DFT results

## purple plague (AuAl2) (#225), (111) face
GGA-PBE results
surface formation energy: 1.0 J/m^2

## KPt(11-20) surface (#194)
GGA-PBE results
remark: perhaps lowered by a distortion
surface formation energy: 0.3 J/m^2

## HfPd (Pmma), (111) surface
r2SCAN+rVV10 results
surface formation energy: 1.8 J/m^2

## AcAlSi(010) surface (#74)
r²SCAN results
surface formation energy: 1.0 J/m^2

## B2 LaMg(110) surface
GGA-PBE results
surface formation energy: 0.8 J/m^2

## TaO(AsO4) (#62), (010) face
r²SCAN results
surface formation energy: 1.1 J/m^2

## Lu3HfCN3(01-18) surface (#160)
r²SCAN results
surface formation energy: 1.4 J/m^2

## Ba2Pd2Pb(31-1) surface (#15)
r²SCAN results
surface formation energy: 0.6 J/m^2

## Ni2Si (Pnma), (101) surface, no spin
r²SCAN results
surface formation energy: 2.0 J/m^2

## Y2BiO2(103) surface (#139)
r²SCAN results
surface formation energy: 0.8 J/m^2

## K3W2Co4As6 (Immm), (105) surface
r²SCAN results
surface formation energy: 0.7 J/m^2

## Cs2Cu(SH)S (C2/m), (201) surface
r2SCAN+rVV10 results
surface formation energy: 0.3 J/m^2

## BaAl4(100) surface (#139)
r²SCAN results
surface formation energy: 0.8 J/m^2

## AcGaGe (I-4m2), (112) surface
r²SCAN results
surface formation energy: 0.8 J/m^2

## PrBS3(100) surface (#33), different surface termination
r²SCAN results
surface formation energy: 1.0 J/m^2

## MgNi3B (Pm-3m), (111) surface, no spin
r²SCAN results
surface formation energy: 1.9 J/m^2

## Cs2NiCuAs2(031) surface (#26)
r²SCAN results
surface formation energy: 0.3 J/m^2

## CuHg3Te4 (P-43m), (211) surface
GGA-PBE results
surface formation energy: 0.2 J/m^2

## ThPt(110) surface (#221)
GGA-PBE results
remark: perhaps lowered by a distortion
surface formation energy: 0.8 J/m^2

## cotunnite-type CaH2(102) surface
r2SCAN+rVV10 results
surface formation energy: 0.8 J/m^2

## KBaPt3Sb3(0001) surface (#174)
r2SCAN+rVV10 results
surface formation energy: 0.4 J/m^2

## Pa3O4N2Cl(0001) surface (#166)
GGA-PBE results
surface formation energy: 0.3 J/m^2

## BaPdH2(112) surface (#123)
r²SCAN results
surface formation energy: 0.5 J/m^2

## LaPtGe (I41md), (112) surface
r2SCAN+rVV10 results
surface formation energy: 1.2 J/m^2

## BaAlSiH(0001) surface (#156)
r2SCAN+rVV10 results
remark: may be polar
surface formation energy: 1.1 J/m^2

## Zr3SnB (Pm-3m), (310) surface
r2SCAN+rVV10 results
surface formation energy: 2.0 J/m^2

## LiMgAuSn(111) surface (#216)
r²SCAN results
surface formation energy: 0.6 J/m^2

## PtSi51(110) surface (#1)
r²SCAN results
surface formation energy: 1.6 J/m^2

## Nb3Sb4Te3(211) surface (#229), different surface termination
r²SCAN results
surface formation energy: 0.8 J/m^2

## CsRh2P2 (I4/mmm), (001) surface
GGA-PBE results
surface formation energy: 0.2 J/m^2

## LiSc2Po2Te2(0001) surface (#164)
r2SCAN+rVV10 results
surface formation energy: 0.2 J/m^2

## KAlPH (P3m1), (11-22) surface
r2SCAN+rVV10 results
surface formation energy: 0.7 J/m^2